First-principles data

Task: estimate the r²SCAN on HSE06 geometries result for Cl on O's site next to Ga on Zr's site in monoclinic ZrO2 (P21/c) (charge +1, spin 1/2, on the O site with 3 Zr at a mean 2.09 Å, about C1 symmetry) (remark: this charge is never the stable one).
Answer: combined contribution of all chlorine atoms to the net spin magnetisation 0.02 electrons, combined contribution of all gallium atoms to the net spin magnetisation 0.00 electrons, combined contribution of all oxygen atoms to the net spin magnetisation 1.02 electrons and combined contribution of all zirconium atoms to the net spin magnetisation -0.03 electrons